Calculated properties

| compound | system | method | remark | E_TS − E(lowest state of the molecule beside the bond) [eV] |
|---|---|---|---|---|
| amorphous SiBCN (hydrogen content 8 at.%, cell composition Si28B24N54C8H10) | reaction Si-C + NH3 → Si-NH2 + H-C of one molecule with one Si-C bond, mean from a sample of 3 typical bonds | r²SCAN+rVV10 | barely checked against measurements; the glass is a bond-switching model; this glass's gap and easiest reactions may be those of defects; probably about 0.2 eV too low, to judge by coupled cluster on molecules; many such bonds gave no path; at some sites the attacked bond doesn't fully break; the search may have missed a lower form; at some sites a higher saddle may lie on the way; at some sites the H passes by way of another atom; at some sites it includes the molecule's move from another atom, where it may react more easily | 2.80 |